Calculated properties

transition-state theory on rev-vdW-DF2//r²SCAN+rVV10 predicts that the reaction N-H* + Hf(OtBu)4 → N-Hf(OtBu)3* + tBuOH (Hf(OtBu)4 = tetrakis(tert-butoxo)hafnium) at a full inhibitor layer of butanal (bound by butanal → C4H8O*; 0.9 per nm²) on amorphous Si3N4 with 4.3×10¹⁴ cm⁻² NH2 and 4.3×10¹⁴ cm⁻² NH (1.16 nm² cell, gas at 10 Pa) (remark: not checked against measurements; an unconfirmed saddle; crowded by its periodic images; its edge-sharing tetrahedra may be unusually reactive; one patch of a glass that a learned potential made; the slab has a lower form; with estimated vibrations) has a Arrhenius activation energy of the reaction from the adsorbed state (250 °C) of 0.70 eV and a log10 of the rate constant of the reaction from the adsorbed state in s⁻¹ (250 °C) of 3.2.
transition-state theory on optB88-vdW//r²SCAN+rVV10 gives the reaction Hacac → acac* + H* (by O-H scission, opening one of the surface's Si-O bonds; Hacac = acetylacetone (enol)) on amorphous SiO2 with 4.1 OH per nm² (1.45 nm² cell, gas at 10 Pa) (remark: r2SCAN+rVV10 missed its lab check on sticking probabilities; one patch of a glass that a learned potential made; the slab has a lower form; with estimated vibrations) a Arrhenius activation energy of the reaction from the adsorbed state (250 °C) of 1.34 eV, a log10 of the rate constant of the reaction from the adsorbed state in s⁻¹ (250 °C) of -0.9, a log10 of the reverse rate constant in s⁻¹ (250 °C) of 2.5 and a log10 of the forward rate per site in s⁻¹, ignoring the reverse reaction (250 °C) of -2.8.
transition-state theory on r²SCAN+rVV10 predicts that the reaction TaCl5 → TaCl4* + Cl* at a full inhibitor layer of aniline (bound by aniline → C6H6N* + ½ H2; 1.9 per nm²) on pristine Ru(0001) (1.57 nm² cell, gas at 10 Pa) (remark: not checked against measurements; a higher saddle may lie on the way; the inhibitors move aside, over an unknown barrier; with estimated vibrations) has a Arrhenius activation energy of the reaction from the adsorbed state (400 °C) of 0.23 eV, a log10 of the prefactor of the reaction from the adsorbed state in s⁻¹ (400 °C) of 13.2, a log10 of the rate constant of the reaction from the adsorbed state in s⁻¹ (400 °C) of 11.5, a log10 of the reverse rate constant in s⁻¹ (400 °C) of 9.7 and a log10 of the forward rate per site in s⁻¹, ignoring the reverse reaction (400 °C) of 4.0.
transition-state theory on optB88-vdW//r²SCAN+rVV10 gives the reaction C5HF6O2* + H2 → Hhfac + H* at a full inhibitor layer of hexafluoroacetylacetone (enol) (bound by Hhfac → C5HO2F6* + ½ H2; 2.6 per nm²) on pristine Mo(110) (1.54 nm² cell, gas at 10 Pa) (remark: r2SCAN+rVV10 missed its lab check on layers' densities and losses) a Arrhenius activation energy of the reaction from the adsorbed state (250 °C) of 1.28 eV, a log10 of the rate constant of the reaction from the adsorbed state in s⁻¹ (250 °C) of 0.0, a log10 of the reverse rate constant in s⁻¹ (250 °C) of 5.0, a Arrhenius activation energy of desorption of the gaseous product (250 °C) of 2.73 eV, a log10 of the rate constant of desorption of the gaseous product in s⁻¹ (250 °C) of -5.4 and a log10 of the reaction probability per collision (250 °C) of -23.3.
transition-state theory on r²SCAN+rVV10 gives the reaction [CH3S]* + Mo(CO)6 → [CH3S]Mo(CO)5* + CO at a full inhibitor layer of methanethiol (bound by MeSH → CH3S* + ½ H2; 8.1 per nm²) on bare W(110) (1.48 nm² cell, gas at 10 Pa) (remark: not checked against measurements; a higher saddle may lie on the way; from a constrained structure, not a true saddle; with estimated vibrations) a Arrhenius activation energy of the reaction from the adsorbed state (250 °C) of 2.86 eV, a log10 of the prefactor of the reaction from the adsorbed state in s⁻¹ (250 °C) of 10.0, a log10 of the rate constant of the reaction from the adsorbed state in s⁻¹ (250 °C) of -17.5 and a log10 of the reaction probability per collision (250 °C) of -30.8.
transition-state theory on rev-vdW-DF2//r²SCAN+rVV10 gives the reaction RuO4 → RuO3* + O* at a full inhibitor layer of CF3COOH (bound by CF3COOH → C2O2F3* + ½ H2; 5.6 per nm²), less one molecule per cell, on bare TiN(100) (1.78 nm² cell, gas at 10 Pa) (remark: not checked against measurements; with estimated vibrations) a Arrhenius activation energy of the reaction from the adsorbed state (250 °C) of 1.04 eV, a log10 of the rate constant of the reaction from the adsorbed state in s⁻¹ (250 °C) of 3.2, a log10 of the reverse rate constant in s⁻¹ (250 °C) of 10.1 and a log10 of the forward rate per site in s⁻¹, ignoring the reverse reaction (250 °C) of 3.1.
transition-state theory on r²SCAN+rVV10 gives the reaction [C4H9O3P]H* + Hf(NEtMe)4 → [C4H9O3P]Hf(NEtMe)3* + HNEtMe (Hf(NEtMe)4 = tetrakis(ethylmethylamido)hafnium) at a full inhibitor layer of butylphosphonic acid (bound by BuPO3H2 + OH* → PC4H10O3* + H2O; 3.3 per nm²), less one molecule per cell, on amorphous HfO2 with 6.7 OH per nm² (1.19 nm² cell, gas at 10 Pa) (remark: not checked against measurements; an unconfirmed saddle; one patch of a glass that a learned potential made; with estimated vibrations) a Arrhenius activation energy of the reaction from the adsorbed state (250 °C) of 0.68 eV, a log10 of the prefactor of the reaction from the adsorbed state in s⁻¹ (250 °C) of 11.1, a log10 of the rate constant of the reaction from the adsorbed state in s⁻¹ (250 °C) of 4.6 and a log10 of the reaction probability per collision (250 °C) of -3.1.
transition-state theory on HSE06-D3(BJ)//r²SCAN+rVV10 predicts that the reaction Mo(CO)6 → Mo(CO)5* + CO at a full inhibitor layer of butylamine (bound by BuNH2 + OH* → C4H10N* + H2O; 3.6 per nm²), less one molecule per cell, on amorphous Al2O3 with 7.2 OH/nm² (1.11 nm² cell, gas at 10 Pa) (remark: not checked against measurements; an unconfirmed saddle; one patch of a glass that a learned potential made; the slab has a lower form; with estimated vibrations) has a Arrhenius activation energy of the reaction from the adsorbed state (250 °C) of 1.11 eV, a log10 of the rate constant of the reaction from the adsorbed state in s⁻¹ (250 °C) of 1.7, a log10 of the reverse rate constant in s⁻¹ (250 °C) of 12.1 and a log10 of the reaction probability per collision (250 °C) of -9.1.
transition-state theory on optB88-vdW//r²SCAN+rVV10 predicts that the reaction Ru(tmm)(CO)3 → Ru(tmm)(CO)2* + CO (Ru(tmm)(CO)3 = tricarbonyl(trimethylenemethane)ruthenium) at a full inhibitor layer of acetylacetone (enol) (bound by Hacac + OH* → C5H7O2* + H2O; 3.0 per nm²), less one molecule per cell, on hydroxylated ZrO2(-111) in the monoclinic phase, with 4.5 bridging OH/nm² (1.33 nm² cell, gas at 10 Pa) (remark: not checked against measurements; a spectator ligand has slipped on or left its metal; the reference layer relaxed to a lower form; with estimated vibrations) has a Arrhenius activation energy of the reaction from the adsorbed state (250 °C) of 1.85 eV, a log10 of the rate constant of the reaction from the adsorbed state in s⁻¹ (250 °C) of -4.9, a log10 of the reverse rate constant in s⁻¹ (250 °C) of 10.2 and a log10 of the reaction probability per collision (250 °C) of -16.3.
transition-state theory on rev-vdW-DF2//r²SCAN+rVV10 predicts that the reaction [C2H3O2]* + MoCl5 → Cl* + [C2H3O2]MoCl4* at a full inhibitor layer of acetic acid (bound by AcOH + OH* → C2H3O2* + H2O; 3.9 per nm²) on amorphous Ta2O5 with 4.7 OH per nm² (1.27 nm² cell, gas at 10 Pa) (remark: not checked against measurements; from a constrained structure, not a true saddle; one patch of a glass that a learned potential made; the slab has a lower form; with estimated vibrations) has a Arrhenius activation energy of the reaction from the adsorbed state (400 °C) of 0.63 eV, a log10 of the rate constant of the reaction from the adsorbed state in s⁻¹ (400 °C) of 8.5 and a log10 of the forward rate per site in s⁻¹, ignoring the reverse reaction (400 °C) of 3.7.
transition-state theory on optB88-vdW//r²SCAN+rVV10 predicts that the reaction O-H* + HfCl4 → O-HfCl3* + HCl at a full inhibitor layer of trimethoxy(propyl)silane (bound by Si(nPr)(OMe)3 + H* → SiC5H13O2* + CH4O; 2.0 per nm²), less one molecule per cell, on amorphous TiO2 with 4.1 OH/nm² (1.46 nm² cell, gas at 10 Pa) (remark: not checked against measurements; an unconfirmed saddle; one patch of a glass that a learned potential made; with estimated vibrations) has a Arrhenius activation energy of the reaction from the adsorbed state (250 °C) of 0.61 eV, a log10 of the rate constant of the reaction from the adsorbed state in s⁻¹ (250 °C) of 7.3, a log10 of the reverse rate constant in s⁻¹ (250 °C) of 12.2 and a log10 of the reaction probability per collision (250 °C) of 0.0.
transition-state theory on optB88-vdW//r²SCAN+rVV10 gives the reaction SiMe2(nBu)(NMe2) → C8H20NSi* + H* (by C-H scission; SiMe2(nBu)(NMe2) = butyl(dimethylamino)dimethylsilane) on pristine Cu(111) (1.48 nm² cell, gas at 10 Pa) (remark: r2SCAN+rVV10 missed its lab check on sticking probabilities; a lower path may exist) a Arrhenius activation energy of the reaction from the adsorbed state (250 °C) of 1.25 eV, a log10 of the rate constant of the reaction from the adsorbed state in s⁻¹ (250 °C) of -0.1, a log10 of the reverse rate constant in s⁻¹ (250 °C) of 6.2 and a log10 of the reaction probability per collision (250 °C) of -8.8.
transition-state theory on optB88-vdW//r²SCAN+rVV10 gives the reaction HfCl4 → HfCl3* + Cl* at a full inhibitor layer of (dimethylamino)trimethylsilane (bound by SiMe3(NMe2) → SiC5H14N* + ½ H2; 2.0 per nm²), less one molecule per cell, on pristine Co(0001) (1.47 nm² cell, gas at 10 Pa) (remark: not checked against measurements; from a constrained structure, not a true saddle; with estimated vibrations) a Arrhenius activation energy of the reaction from the adsorbed state (250 °C) of 0.16 eV, a log10 of the rate constant of the reaction from the adsorbed state in s⁻¹ (250 °C) of 11.6, a log10 of the reverse rate constant in s⁻¹ (250 °C) of 11.9 and a log10 of the forward rate per site in s⁻¹, ignoring the reverse reaction (250 °C) of 4.1.